formula  symmetry  theory  result
Li₃Co₉O₁₆  P1  r2SCAN+U  effective electron mass at 4° to the a* axis 13 m_e; conduction-band effective mass at 3° from the c axis 43 m_e
NiMn3O8  R-3m  r2SCAN+U  conduction-band effective mass parallel to the ab plane 2.0 m_e; electron effective mass me* along the c direction 0.94 m_e
C6H9N5Pd  P-1  r2SCAN+rVV10  effective electron mass along a direction 5° from [010] 4.0 m_e; electron effective mass in a direction tilted 7 degrees from the perpendicular to the ab plane 5.9 m_e; effective electron mass at 9° to the a* axis 19 m_e
Na2MgPuCl8  P2/m  r2SCAN+rVV10  electron effective mass along [101] 3.5 m_e
Cs₂NpO₂F₄  C2/m  r2SCAN  effective electron mass in the b direction 16 m_e
Rb₃Gd(BO₃)₂  P-3m1  r2SCAN  conduction-band effective mass parallel to the ab plane 0.66 m_e; electron effective mass me* along the c direction 0.41 m_e
burpalite (Na₂CaZrSi₂O₇F₂)  -  r2SCAN  electron effective mass me* along the c direction 1.6 m_e; electron effective mass me* along the a direction 6.2 m_e; effective electron mass in the b direction 8.2 m_e
CaMg₅Sb₄  P-3m1  r2SCAN+rVV10  conduction-band effective mass parallel to the ab plane 0.24 m_e; electron effective mass me* along the c direction 1.1 m_e
Ba₅GeSb₂  Pnma  r2SCAN+rVV10  effective electron mass in the b direction 0.60 m_e; electron effective mass me* along the c direction 0.96 m_e; electron effective mass me* along the a direction 1.1 m_e
K5AsS4Br2  Amm2  r2SCAN+rVV10  effective electron mass in the b direction 0.96 m_e; electron effective mass me* along the c direction 2.0 m_e; electron effective mass me* along the a direction 18 m_e
K₂MgGeSe₄  I-42m  r2SCAN+rVV10  conduction-band effective mass parallel to the ab plane 0.54 m_e; electron effective mass me* along the c direction 0.73 m_e
Pm3DyO6  R-3  r2SCAN  conduction-band effective mass parallel to the ab plane 0.50 m_e; electron effective mass me* along the c direction 0.43 m_e
AcFeIrO6  P312  r2SCAN+U  conduction-band effective mass parallel to the ab plane 0.75 m_e
Mg₃PtO₂(BO₃)₂  C2/m  r2SCAN  effective electron mass in the b direction 3.5 m_e; conduction-band effective mass at 6° from the c axis 28 m_e
Cs2Sn3Sb2S10  P21/c  r2SCAN+rVV10  effective electron mass in the b direction 0.93 m_e; effective electron mass at 21° to the a* axis 1.3 m_e; electron effective mass along [10−1] 2.8 m_e
LiTlHfF6  P-31c  r2SCAN  conduction-band effective mass parallel to the ab plane 0.87 m_e; electron effective mass me* along the c direction 1.4 m_e
Ba₃La₇Cr₇Ti₃O₃₀  P1  r2SCAN+U  effective electron mass in the b direction 1.3 m_e; electron effective mass me* along the a direction 4.6 m_e
InTa3(PO4)6  Pc  r2SCAN  electron effective mass in a direction tilted 11 degrees from the perpendicular to the ab plane 3.6 m_e; electron effective mass at 11° from the a axis 7.8 m_e; effective electron mass in the b direction 9.1 m_e
RbTlBeBr₄  P2₁/m  r2SCAN+rVV10  effective electron mass in the b direction 1.2 m_e; electron effective mass along an axis tilted 15 degrees from [10−1] 1.8 m_e; electron effective mass along an axis tilted 4 degrees from [101] 2.3 m_e
AgTeO₃  P2₁/c  r2SCAN  electron effective mass at 6° from the a axis 1.8 m_e; electron effective mass in a direction tilted 6 degrees from the perpendicular to the ab plane 2.6 m_e; effective electron mass in the b direction 2.8 m_e
Sr2WN3  P-1  r2SCAN  electron effective mass along an axis tilted 18 degrees from [011] 0.63 m_e; electron effective mass at 29° from the a axis 0.84 m_e; electron effective mass along an axis tilted 13 degrees from [1−11] 0.96 m_e
CH₃NH₃AsO₂·H₂O  P2₁  r2SCAN+rVV10  effective electron mass in the b direction 0.99 m_e; effective electron mass at 7° to the a* axis 3.5 m_e; conduction-band effective mass at 7° from the c axis 10 m_e
C₇H₅ClO₂Ru  P2₁/c  r2SCAN+rVV10  effective electron mass in the b direction 11 m_e; electron effective mass in a direction tilted 3 degrees from the perpendicular to the ab plane 13 m_e; electron effective mass at 3° from the a axis 17 m_e
NaPH2Se2  C2/m  r2SCAN+rVV10  electron effective mass along an axis tilted 2 degrees from [10−1] 0.25 m_e; electron effective mass perpendicular to that direction 0.95 m_e